Na$_2$Cu$_2$SSe (Amm2) was studied in HSE06, where its computed band gap equals 1.83 eV.
Within LDA, K$_2$MgBrClI$_2$ (Immm) is found to have an average electron effective mass of 0.35 mₑ.